Compound & Symmetry & System & Method & Remark & Result \\
\hline
gas-phase dissociative ionization e⁻ + AlMe2(Me-amd) → AlMe(Me-amd)⁺ + CH3 + 2 e⁻ & - & Me-amd: N,N'-dimethylacetamidinato & PBE0-D3(BJ)//ωB97X-D3(BJ) & not checked against measurements & thermochemical threshold energy at 0 K 8.48 eV \\
RhSi & Pnma & 0.2 at.% excess Si & r2SCAN + dilute-defect thermodynamics & this method missed its lab check on diffusion in compounds; a lower path may exist & effective activation energy at 300 °C of diffusion by the Rh vacancy, formation plus migration (along a) 3.33 eV; effective activation energy at 300 °C of diffusion by the Rh antisite-vacancy pair, formation plus migration (along a) 10.85 eV; effective activation energy at 300 °C of diffusion by the Si antisite-vacancy pair, formation plus migration (along a) 2.94 eV; effective activation energy at 300 °C of diffusion by the divacancy, formation plus migration (along a) 4.99 eV; effective activation energy at 300 °C of diffusion by the Rh interstitial, formation plus migration (along a) 6.80 eV; effective activation energy at 300 °C of diffusion by the Si interstitial, formation plus migration (along a) 2.88 eV \\
amorphous InGaZnO$_4$ & - & O atom (bonded to 1 Ga and 2 Zn; 2.11 Å from the defect) at interstitial H (charge +1; as a hydroxyl; nearest metals Zn at 2.5 Å, Zn at 2.5 Å, In at 2.6 Å, Zn at 2.7 Å and Ga at 3.1 Å) & LAK on r2SCAN geometries & such values missed their lab check; a learned potential made the glass; includes a lasting rearrangement of the glass; the sign means little, as η is near 1 & quadrupole coupling C_Q of ¹⁷O -3.34 MHz \\
(101) face of alpha-cristobalite SiO$_2$ carrying 4.9 hydroxyls per square nanometre as single silanols & - & surface O atom (bonded to H and Si, and to Zr of the adsorbate; level with the adsorbate-free surface's top heavy atom) beside the adsorbed product of the step O-ZrCl3* + NH3 → O-ZrCl2(NH2)* + HCl (earlier: ZrCl4 binds at O-H and loses Cl as HCl), coverage 0.61 per nm² & r2SCAN ΔSCF on r2SCAN+rVV10 geometries & its lab check passed, but had no case like this; the product may have lower forms & core-level O 1s binding energy (from the vacuum level of the adsorbate-free surface, calibrated to one measured line) 539.48 eV; core-level O 1s binding-energy shift (relative to the substrate's own line) 1.51 eV; initial-state part of the O 1s shift (relative to the substrate's own line) 1.32 eV; final-state (screening) part of the O 1s shift (relative to the substrate's own line) 0.19 eV \\
V_O in a-In-Ga-Zn-O (In:Ga:Zn = 2:3:1) & - & 174-atom sample no. 3 & DD-PBE0 + transition-state theory with r2SCAN prefactors & a learned potential made the glass; not checked against measurements & log10 of the defect's diffusivity in cm²/s (at 100 °C, Fermi level at the conduction band minimum, with trapping at charge 0) -30.1; log10 of the defect's diffusivity in cm²/s (at 200 °C, Fermi level at the conduction band minimum, with trapping at charge 0) -23.8; log10 of the defect's diffusivity in cm²/s (at 300 °C, Fermi level at the conduction band minimum, with trapping at charge 0) -19.8; log10 of the defect's diffusivity in cm²/s (at 400 °C, Fermi level at the conduction band minimum, with trapping at charge 0) -16.9 \\
the reaction Ru(EtCp)2* + O* → Ru(cyclo[C(CHCH3)CHCHCHCH])(EtCp)* + OH* on Ru(0001) precovered with 7.5 O per nm² & - & 1.59 nm² cell & harmonic transition-state theory on rev-vdW-DF2 & this method missed its lab check on clean surfaces' barriers; may be too fast, as any rise to the separated fragments isn't counted & log10 of the forward rate constant in s⁻¹ (200 °C, per site at unit coverages) -2.7; log10 of the forward rate constant in s⁻¹ (300 °C, per site at unit coverages) 0.1; log10 of the forward rate constant in s⁻¹ (400 °C, per site at unit coverages) 2.1 \\
t-phase HfO$_2$ (space group P42/nmc) & - & stress-free & r2SCAN+rVV10 & - & volume per cation site 32.95 Å³ \\
monoclinic ZrO$_2$ & - & H–F defect pair (H$_{i}$–F$_{i}$), charge +1, C1 symmetry, local vibrational mode: the 2nd highest of 2, a bend or wag of H across its bond to O & DFT-r2SCAN & - & harmonic wavenumber 896 cm-1; harmonic wavenumber (¹⁸O in place of ¹⁶O at an O 0.97 Å from the defect's H) 892 cm-1 \\
elementary step RhCl$_2$* → RhCl* + Cl* on CO-covered Rh(211) with 5.6 preadsorbed CO per nm² & - & 1.07 nm² cell & harmonic transition-state theory on RPBE//rev-vdW-DF2 & - & log10 of the forward rate constant in s⁻¹ (200 °C) 7.0; log10 of the forward rate constant in s⁻¹ (300 °C) 8.0; log10 of the forward rate constant in s⁻¹ (400 °C) 8.7; log10 of the backward rate constant in s⁻¹ (300 °C, per site at unit coverages) 9.4 \\
amorphous SiO2 with one OH group to six Si (modelled as Si36O75H6) & - & one HF molecule, at one cell's lowest site, centred 2.06 Å from the nearest atom of the undisturbed glass, closest contact H to O 1.59 Å & r2SCAN+rVV10 & not checked against measurements; the glass is a bond-switching model & solution energy (from the free gas, negative if bound) -0.74 eV; zero-point correction to the solution energy 0.08 eV \\
the aqueous equilibrium [TeF5]⁻ + F⁻ ⇌ [TeF6]²⁻ & - & - & ωB97M-V/SMD//B3LYP-D4 with no outer waters & this method missed its lab check; the method's mean absolute error on like measurements is 8.1 log units & log10 of the binding constant at 25 °C -5.1; standard Gibbs energy of reaction at 25 °C 28.9 kJ/mol \\
Al$_3$Sc & No. 221 & interstitial I diffusion, at rest I takes a site of Al and pushes that atom out & r2SCAN + harmonic transition-state theory & not checked against measurements; the small cell strains the interstitial, raising its energy; the small cell strains the saddle, raising its energy; most of the impurity would be trapped at vacancies, so a measured diffusivity would be lower & log10 of the diffusivity in m²/s (100 °C) -25.0; log10 of the diffusivity in m²/s (400 °C) -17.0; log10 of the diffusivity in m²/s (800 °C) -13.2; activation energy of diffusion (Arrhenius slope at 400 °C) 1.34 eV; log10 of the diffusion prefactor D0 in m²/s (400 °C) -6.9 \\